[DFT-HSE06] Ga5NiIr6(001) slab [Immm, No. 71], 19.1 Å thick: calculated energy gap = 0.0 eV
[DFT-HSE06] Ba2MgBi2 [Cmc21], (100) surface, 9.9 Å film: calculated energy gap = 0.8 eV